Computed values

KGaO2 (space group P-3m1) | r2SCAN meta-GGA (remark: doubtful) | hole eff. mass (directional harmonic avg.) 1.331 m0
KNa2H3 (space group Immm) | AFQMC | cohesive energy 1.964 eV per atom
Ag1 In2 Li1 S3 Se1 (space group P1) | HSE12s | V/N 24.6 Å³ per atom
Al4 As3 In1 Sb2 (space group Imm2) | r2SCAN meta-GGA | electron effective mass 0.14 m0
Ca1 Y3 (space group P-6m2) | r2SCAN-L | theoretical bandgap 0.00 eV
NaN3 (space group R-3m) | HISS | theoretical bandgap 5.87 eV
Hf1 Pd6 Zn1 (space group P4/mmm), -0.75% biaxial strain in the (001) plane | SevenNet-0 (machine-learned potential) | V/N 15.7 Å³ per atom
Co1 In1 Ru1 Sc1 (space group F-43m) | PET-OMat-S (machine-learned potential) (remark: without LO-TO splitting) | highest-frequency Γ mode without LO–TO splitting 220 1/cm
Sr2BiI (space group R-3m), on the lattice of Ca2BiI | vdW-DF-cx | theoretical bandgap 0.83 eV
Cs2 O4 Rb2 Th1 (space group C2/m) | DFT-LDA | theoretical bandgap 1.52 eV
Ca1 Ga1 Sc1 (space group P6_3/mmc) | HSE06 hybrid DFT | theoretical bandgap 0.00 eV
Heusler NbCo2Al, +1.5% shear strain between [001] and [110] | DFT (PBEsol) | theoretical bandgap 0.00 eV
Al1 Cu1 Ti1 (space group Imma) | HSE06 hybrid DFT (remark: without LO-TO splitting) | highest-frequency Γ mode without LO–TO splitting 485 1/cm
Ca2 Cd1 O3 (space group P-3m1) | HSE06 hybrid DFT | theoretical bandgap 3.85 eV
Ga2 V2 Y1 (space group I4/mmm), at 5 GPa | PET-OMat-S (machine-learned potential) | softest optical mode frequency at q = 0 (negative if unstable) 141.1 1/cm
Hg4 S1 Se3 (space group P-4m2) | Stillinger-Weber (force field) | polycrystalline shear modulus in the Voigt-Reuss-Hill approximation 19.97 GPa | E_VRH 53.46 GPa | C11 84.54 GPa | C12 36.17 GPa | C13 45.27 GPa | C33 75.12 GPa
LuYO3 (space group P21/m) | r2SCAN meta-GGA | mean Lu-site bond distance (CN = 7) 2.331 angstrom
Cu1 Nb6 Ni2 Pt3 (space group C2/m) | r2SCAN meta-GGA | density of electronic states g(E) within roughly 0.4 eV on either side of the Fermi level 0.658 states/eV per atom
Al1 Nb1 Ti1 W1 (space group P4mm), at 7.5 GPa | DFT-LDA | density of electronic states g(E) within roughly 0.2 eV on either side of the Fermi level 0.509 states/eV per atom | mean magnitude of the group velocity on the Fermi surface 3.072 10⁵ m/s
GaGeTe (space group C2/m) | HSE06 hybrid DFT (remark: doubtful: the result may owe much to the strain of another method's geometry) | theoretical bandgap 0.29 eV
Cl2 I2 Pb1 Tl2 (space group Cm) | SevenNet-0 (machine-learned potential) | V/N 42.5 Å³ per atom
C3 V4 (space group Cmmm) | DFT (PBEsol) | density of electronic states g(E) within roughly 0.2 eV on either side of the Fermi level 0.580 states/eV per atom | polycrystalline shear modulus in the Voigt-Reuss-Hill approximation 173.8 GPa | E_VRH 426.8 GPa | Poisson's ratio (Voigt–Reuss–Hill average) 0.228 | isotropic aggregate V_P 9.156 km/s | isotropic aggregate V_S 5.438 km/s
Ni2MgSb (space group Fm-3m) | HSE06 hybrid DFT | softest optical mode frequency at q = 0 (negative if unstable) 105.4 1/cm
SrLaNi2N2 (space group P-4m2) | DFT (PBEsol) | density of electronic states g(E) within roughly 0.2 eV on either side of the Fermi level 0.550 states/eV per atom | DOS spin polarization near E_F 5.36 % | polycrystalline shear modulus in the Voigt-Reuss-Hill approximation 49.08 GPa | E_VRH 129.2 GPa | C11 248.9 GPa | C12 70.17 GPa
Br3 Cl3 Cs2 Li4 (space group I222) | HISS+SOC | theoretical bandgap 6.66 eV
Ti4MoCu3 (space group P4/mmm) | r2SCAN meta-GGA | V/N 14.8 Å³ per atom
Au1 Ge4 Ni4 Pd1 Rh2 (space group I4mm) | SCAN | theoretical bandgap 0.00 eV
Ga2 Hf1 Ti1 Zr8 (space group I4/mmm) | PET-OMAD-S (machine-learned potential) | bulk modulus 90 GPa
Ba2SrPbPt2O6 (space group Cm), +0.8% biaxial strain in the (010) plane | HSE06 hybrid DFT (remark: without LO-TO splitting) | highest-frequency Γ mode without LO–TO splitting 612 1/cm
beta-Ge3N4, +2.4% shear strain between [1-100] and [11-20] | DFT (PBEsol) | energy difference ΔE with respect to the unstrained lattice 1.566 meV atom⁻¹ | shear stress 1.693 GPa
Au3 Na1 Te4 Ti1 (space group P-43m) | DFT (PBEsol) | theoretical lowest direct bandgap 1.038 eV
Br2 Ca1 Cl1 Pb2 Sb1 (space group P4/mmm) | HISS (remark: without LO-TO splitting) | highest-frequency Γ mode without LO–TO splitting 201 1/cm